First-principles data

Within DFT (PBEsol), an isolated sheet of HfSnSe2Te2 (biaxial in-plane strain ε = +4.8%) is found to have an electron work function of 5.9 eV. A sheet of ReTe2 was studied in DFT (PBEsol), where its electron work function equals 3.8 eV. An isolated sheet of LiSe4Br was studied in revPBE, where its electron work function equals 5.2 eV. An isolated sheet of TaSe2 (tantalum(IV) selenide) was studied in DFT (PBE), where its electron work function equals 4.6 eV. A sheet of NbWS4 (-1.5% biaxial strain in its plane) was studied in DFT (PBE), where its electron work function equals 5.9 eV. Within DFT (PBEsol), an isolated sheet of TaWTe4 is found to have an electron work function of 5.0 eV. An isolated sheet of GeSe2 (germanium(IV) selenide) was studied in DFT (PBEsol), where its electron work function equals 5.6 eV. An isolated sheet of VWSe4 was studied in r2SCAN meta-GGA, where its electron work function equals 5.6 eV. An isolated sheet of SnMoS4 was studied in r2SCAN meta-GGA, where its electron work function equals 6.1 eV. Within r2SCAN meta-GGA, an isolated sheet of MoS2 (molybdenum(IV) sulfide) (biaxial in-plane strain ε = +1%) is found to have an electron work function of 6.0 eV. Within DFT (PBE), a sheet of TaNbS2Se2 is found to have an electron work function of 5.0 eV. An isolated sheet of TiSTe (ΔL/L0 = +1.5% along the in-plane direction orthogonal to a shortest lattice vector, other dimensions clamped) was studied in rSCAN, where its electron work function equals 5.2 eV. An isolated sheet of FeBr2 (ferrous bromide) (biaxial in-plane strain ε = +2%) was studied in DFT (PBE), where its electron work function equals 5.2 eV. Within r2SCAN meta-GGA, an isolated sheet of TiSnSe4 is found to have an electron work function of 5.9 eV. An isolated sheet of ZrTe5 (zirconium pentatelluride) (biaxial in-plane strain ε = +2.4%) was studied in r2SCAN meta-GGA (remark: doubtful), where its electron work function equals 4.6 eV. A sheet of NiSe was studied in DFT (PBE), where its electron work function equals 4.6 eV.